First-principles data

formula, system, theory, remark, "O 1s core ionization energy (relative to the vacuum level of the surface with no adsorbate, calibrated using one experimental peak) [eV]", O 1s core-level shift with respect to the substrate line [eV], "O 1s CLS in the initial-state approximation, relative to the substrate peak [eV]", final-state contribution to the O 1s core-level shift relative to the substrate peak [eV]
"silanol-terminated SiO2 (α-cristobalite, (101) face) with 4.9 single ≡Si–OH sites per nm²", "surface O atom (bonded to H and Si, and to In of the adsorbate; donating an H bond to O; level with the adsorbate-free surface's top heavy atom) beside intact adsorbed InEt3, surface concentration Γ = 0.61 nm⁻²", r²SCAN ΔSCF on r²SCAN+rVV10 geometries, "its lab check passed, but had no case like this", 538.64, 0.67, 0.56, 0.11